First-principles data

CoVN2 in R-3m was studied in r2SCAN, where its DOS within ~0.2 eV of E_F equals 0.342 states/eV per atom, its average Fermi velocity equals 2.207 10⁵ m/s, its spin polarization ratio near the Fermi energy equals 94.79 % and its largest on-site spin moment equals 1.374 μ_B. PtPd3GeSi3 in Pm was studied in r²SCAN+rVV10, where its calculated energy band gap equals 0.00 eV. copper gallium oxide (CuGaO2) in Cmc21, orthorhombic was studied in PBE (remark: doubtful), where its DOS within ~0.2 eV of E_F equals 0.105 states/eV per atom. Within LDA, In3Al3PAs5 in P3m1 (-1.5% biaxial strain in the (0001) plane) is found to have a lattice strain perpendicular to the (0001) planes of 0.909 %. CoPdGeSi in Pmn21, orthorhombic was studied in SevenNet-0 (machine-learned potential) (remark: doubtful: it relaxed to a cell whose proportions differ from the given one's by over 8%), where its volume equals 13.9 Å^3/atom. A sheet of HfSnS4 (on the lattice of TiSnS4) was studied in PBE, where its avg. NN distance r_NN equals 2.541 Å, its thickness between the outermost atoms equals 3.014 Å and its average distance from the Hf site to its 6 nearest neighbors equals 2.553 Å. Within PBE, TaNbN2 in C2, monoclinic (+1% (010) biaxial strain, out-of-plane dimension fixed) is found to have an avg. NN distance r_NN of 2.100 Å, a shortest bond length from Ta to its first coordination sphere of 2.048 Å and a longest center-to-vertex distance in the Ta coordination polyhedron of 2.191 Å. ZrTaN2 in P-3m1, trigonal was studied in PBEsol, where its lowest zone-centre optic mode frequency (negative when imaginary) equals 148.9 1/cm.